W2V2S5Te3 (space group #6) by DFT-LDA -> density of electronic states g(E) within roughly 0.4 eV on either side of the Fermi level 0.569 states/eV per atom
CrB-type yttrium monosilicide (space group #63), Pt replacing Y (PtY), 25% Pt by v2-sregTM -> density of electronic states g(E) within roughly 0.4 eV on either side of the Fermi level 0.543 states/eV per atom
Sr2PbGe2 (space group #65), neutral vacant Pb site (VPb), 30-atom cell by r2SCAN+rVV10 -> density of electronic states g(E) within roughly 0.4 eV on either side of the Fermi level 0.393 states/eV per atom
LaCu10In (space group Pmmm), neutral Cu vacancy (site 2 of 5), 24-atom cell by r2SCAN meta-GGA -> density of electronic states g(E) within roughly 0.4 eV on either side of the Fermi level 0.395 states/eV per atom
PbTe3 (space group #129), P replacing Te (PTe) (next to 6 Te), 1 in 24 by HSE06 hybrid DFT (remark: doubtful) -> density of electronic states g(E) within roughly 0.4 eV on either side of the Fermi level 0.341 states/eV per atom
LaCr2P2 (space group #139) by HSE03 -> density of electronic states g(E) within roughly 0.4 eV on either side of the Fermi level 0.493 states/eV per atom, spin polarization near the Fermi level -29.40 %, largest on-site spin moment 2.785 μB
TaPt2SSe5 (space group #156), As replacing S (AsS), 1 in 4 by r2SCAN+SOC -> density of electronic states g(E) within roughly 0.4 eV on either side of the Fermi level 0.268 states/eV per atom
TiPtAl (space group #194), Cd replacing Al (CdAl), 1 in 12 by r2SCAN+SOC -> density of electronic states g(E) within roughly 0.4 eV on either side of the Fermi level 0.660 states/eV per atom
Nb2WSi3C6 (space group P3m1), Sn substituting for C (site 1 of 6), 1 in 24 by HSE06 hybrid DFT -> density of electronic states g(E) within roughly 0.4 eV on either side of the Fermi level 0.217 states/eV per atom
Fe3Pt5 (space group #15), Al replacing Fe (AlFe) (next to 4 Fe and 8 Pt), 1 in 12 by r2SCAN meta-GGA -> density of electronic states g(E) within roughly 0.4 eV on either side of the Fermi level 0.574 states/eV per atom, spin polarization near the Fermi level -44.06 %, total spin magnetic moment of the cell 42.85 μB, largest on-site spin moment 3.418 μB
CaPd3Si2 (space group #44) by BEEF-vdW -> density of electronic states g(E) within roughly 0.4 eV on either side of the Fermi level 0.369 states/eV per atom
luzonite Cu3AsS4, Pt replacing Cu (PtCu) (site 1 of 2), 1 in 12 by GGA-PBEsol -> density of electronic states g(E) within roughly 0.4 eV on either side of the Fermi level 0.340 states/eV per atom
TaNbRu4Rh2 (space group #123), Ti replacing Nb (TiNb), 1 in 4 by GGA-PBEsol -> density of electronic states g(E) within roughly 0.4 eV on either side of the Fermi level 0.968 states/eV per atom
Mg2Pt5Sb (space group #55), neutral antisite Mg on the Sb sublattice (MgSb), 32-atom cell by r2SCAN meta-GGA -> density of electronic states g(E) within roughly 0.4 eV on either side of the Fermi level 0.257 states/eV per atom
Ba3MgY3Se8 (space group #166), neutral vacant Y site (VY), 30-atom cell by r2SCAN meta-GGA -> density of electronic states g(E) within roughly 0.4 eV on either side of the Fermi level 0.307 states/eV per atom
Sc3ZnO (space group #176) by DFT-LDA -> density of electronic states g(E) within roughly 0.4 eV on either side of the Fermi level 0.855 states/eV per atom
Ti8C3N4 (space group #12), neutral vacant N site (VN) (site 2 of 3), 30-atom cell by optB88-vdW -> density of electronic states g(E) within roughly 0.4 eV on either side of the Fermi level 0.506 states/eV per atom
D024 TiPt3 (space group #194), Cu replacing Ti (CuTi) (site 2 of 2), 1 in 8 by r2SCAN meta-GGA -> density of electronic states g(E) within roughly 0.4 eV on either side of the Fermi level 0.516 states/eV per atom
Y8Ge3PS4 (space group #166) by DFT-LDA -> density of electronic states g(E) within roughly 0.4 eV on either side of the Fermi level 0.229 states/eV per atom
NbMoAg2Al4 (space group #25), neutral antisite Mo on the Al sublattice (MoAl) (site 4 of 4), 32-atom cell by HSE12 -> density of electronic states g(E) within roughly 0.4 eV on either side of the Fermi level 0.446 states/eV per atom
Sr2Ag4BiSb3 (space group #21), Ga replacing Sb (GaSb) (4-fold site), 1 in 9 by HSEsol -> density of electronic states g(E) within roughly 0.4 eV on either side of the Fermi level 0.238 states/eV per atom
niobium(IV) selenide (space group #194), Y replacing Nb (YNb) (site 2 of 2), 1 in 12 by vdW-DF-cx -> density of electronic states g(E) within roughly 0.4 eV on either side of the Fermi level 0.612 states/eV per atom
Sc4Cu2ZnAl (space group #166) by r2SCAN meta-GGA -> density of electronic states g(E) within roughly 0.4 eV on either side of the Fermi level 0.740 states/eV per atom
BaCoSi2 (space group #59), Y replacing Ba (YBa), 1 in 8 by MS1 -> density of electronic states g(E) within roughly 0.4 eV on either side of the Fermi level 0.508 states/eV per atom